DFT results

DFT-r2SCAN gives ordered Ti2Ga0.5Al0.5 (No. 12) a wavelength of the reflectance dip of 490 nm and a reflectance at the local minimum of the reflection spectrum of 52 %.
DFT-r2SCAN predicts that NbNi6Ga (No. 187) has a wavelength of the reflectance dip of 460 nm and a reflectance at the local minimum of the reflection spectrum of 60 %.
DFT-r2SCAN gives Zr3Pd2In (No. 123) a wavelength of the reflectance dip of 440 nm and a reflectance at the local minimum of the reflection spectrum of 37 %.
DFT-r2SCAN gives YTiIr (No. 129) a wavelength of the reflectance dip of 540 nm and a reflectance at the local minimum of the reflection spectrum of 31 %.
DFT-r2SCAN gives BaAuZnGa2 (I-4m2) a wavelength of the reflectance dip of 400 nm and a reflectance at the local minimum of the reflection spectrum of 44 %.
DFT-r2SCAN predicts that YPdZn (Cmcm) has a wavelength of the reflectance dip of 410 nm and a reflectance at the local minimum of the reflection spectrum of 32 %.
DFT-r2SCAN gives Ti4Rh2N (No. 227) a wavelength of the reflectance dip of 570 nm and a reflectance at the local minimum of the reflection spectrum of 49 %.
DFT-r2SCAN gives YAu2Zn4 (No. 65) a wavelength of the reflectance dip of 620 nm and a reflectance at the local minimum of the reflection spectrum of 60 %.